Calculated properties

With hybrid DFT (HSE06), we obtain for double perovskite Sr2DySbO6 (remark: 4f levels left out) a calculated minimum direct energy gap of 5.78 eV and a calculated electronic band gap Eg with SOC included of 5.71 eV.
Calculations on a neutral vacant O site (Va_O) in In2VO4(AsO4) (space group #59) with DFT (r2SCAN) yield a change in total cell magnetization due to one vacancy of 0.00 μB.
Calculations on ZrW3Zn (space group #99) with DFT (r2SCAN) yield a shear elastic modulus of 93 GPa and an elastic modulus of 240 GPa.
Calculations on SrHf4N6 (space group #63) with r²SCAN+rVV10 yield a cell volume per atom of 13 Å^3/atom.
With GW (G₀W₀@r²SCAN), we obtain for Ag14In6Ga7IrO28 (space group #147) (start: r²SCAN) a calculated energy band gap of 1.1 eV.
With DFT (r2SCAN), we obtain for Hf4C3 (space group #221) a shear elastic modulus of 154 GPa and an elastic modulus of 373 GPa.
With r²SCAN+U, we obtain for Ti3W2O10 (space group #14) a shear elastic modulus of 104 GPa and an elastic modulus of 272 GPa.
With DFT (r2SCAN), we obtain for NaAu (space group #198) a magnetic moment per atom of 0.0 Bohr magnetons per atom.
With hybrid DFT (HSE06), we obtain for HfB4O8 (space group #62) a calculated minimum direct energy gap of 5.84 eV, a density of 5.45 g/cm3 and a formation energy ΔEcp relative to the most competing phases of 35 meV/atom.
With the study of doping limits (r²SCAN, against HSE06's band edges), we obtain for Li3CuGa4S8 (space group #81) a lowest Fermi level attainable by p-type doping, referenced to the VBM of 0.30 eV and an n-type doping limit below the conduction band minimum of 1.11 eV.
Calculations on Ti3TaO3N (space group P-62m) with DFT (r2SCAN) yield a density of 7.62 g/cm3, a formation energy ΔEcp relative to the most competing phases of 57 meV/atom, a cohesion energy of 6.84 eV per atom and a Fermi-level density of states of 0.10 per eV per atom.
Calculations on the Ba3Ti2O7 (001) surface (space group #139) with DFT (r2SCAN) yield a specific surface energy of 0.4 J m⁻².
With hybrid DFT (HSE06), we obtain for K3BiO (space group #8) a calculated minimum direct energy gap of 1.25 eV and a calculated electronic band gap Eg with SOC included of 0.82 eV.
Calculations on the (10-16) surface of Co2NbAl (space group P63/mmc) with DFT (r2SCAN) yield a specific surface energy of 2.6 J m⁻².
Calculations on Sr2Cu(AsO4)2 (space group #12) with DFT (PBEsol) yield a magnetic moment per atom of 0.0 Bohr magnetons per atom.
With DFT (PBEsol), we obtain for NiHfO3 (space group #161) a cell volume per atom of 11 Å^3/atom.
With DFT (r2SCAN), we obtain for Lu6Pt14Cu7Be (space group #2) a bulk elastic modulus of 175 GPa.
With DFT (r2SCAN), we obtain for MoAuB2 (space group #156) a bulk elastic modulus of 226 GPa.
With r²SCANh, we obtain for Ca7AgZn8O16 (space group #6) an enthalpy of formation of -2.2 eV per atom.
With DFT (r2SCAN), we obtain for the (31-2) face of Sm2O2(CO3) (space group #15) a specific surface energy of 0.9 J m⁻².
With r²SCAN+U, we obtain for La10Mg5Ga2Ge3O29 (space group #1) an enthalpy of formation of -3.2 eV per atom.
Calculations on TiW8Si (space group #65) with DFT (r2SCAN) yield a shear elastic modulus of 98 GPa and an elastic modulus of 262 GPa.
With hybrid DFT (HSE06), we obtain for Ni2SbTe2 (space group #194) a calculated energy band gap of 0.0 eV.
With an optimally tuned hybrid (PBE-based), we obtain for Ca15Al4Sb6Te12 (space group #12) a tuned short-range exact-exchange mixing parameter of 32.4 % and a spread of the WF selected for tuning of 4.07 Å².